DFT results

Sc5Si3 [I4/mcm], (101) surface, 4.8 Å film by r²SCAN -> work function φ 3.4 eV
ordered Zr$_{0.5}$Ti$_{0.5}$Pd [P4/mmm], (110) slab, slab thickness = 10.8 Å by LDA (remark: doubtful: it includes the strain energy of another functional's geometry) -> E$_{surf}$ 2.0 J/m^2
Pd5Au4Ag2 [P-1], (100) surface, 9.5 Å film by EAM (force field) -> E$_{surf}$ 1.5 J/m^2
BaMoO$_{3}$ [P6$_{3}$/mmc], neutral barium vacancy (VBa) (site 1 of 2), supercell size: 40 atoms by HSE06 -> DOS near E$_{F}$ (about ±0.4 eV) 0.308 states/eV per atom
KVCl$_{6}$ [F$\bar{4}$3m], (110) slab, slab thickness = 17.0 Å by HSE06 -> calculated energy gap 2.0 eV
KNaC2 [Pnma], (010) surface, 10.9 Å film by r²SCAN -> electron affinity χ 0.7 eV
Cd$_{4}$GaP$_{7}$ [P1], two solute atoms far from each other by HSE06 -> lattice parameter a 7.473 angstrom, length of lattice vector b 7.674 angstrom, length of lattice vector c 10.13 angstrom, shortest Ga–Ga distance 3.965 angstrom
Bi$_{5}$Sb$_{7}$ [Cm], (010) slab, slab thickness = 13.2 Å by r²SCAN (remark: doubtful: the gap is so narrow that the bands may be crossed or inverted) -> calculated energy gap 0.1 eV